At the r2SCAN on HSE06 geometries level, an Ir<sub>Al</sub> center in aluminum nitride (AlN) (charge -2, spin 1, about C3v symmetry, nucleus: Al with 4 N at 1.84 to 1.92 Å, 2.76 Å from the atom with the most spin, mean of 3 alike) shows a quadrupole coupling constant C<sub>Q</sub>(²⁷Al) of -4.48 MHz and a net spin within the atom's Voronoi cell of 0.017 electrons.